DFT results

compound	functional	remark	formation energy relative to CH₄(g), H₂O(g) and H₂(g) [eV]
CCHO_ads on ruthenium (101̄5)	rev-vdW-DF2	this method missed its lab check	1.35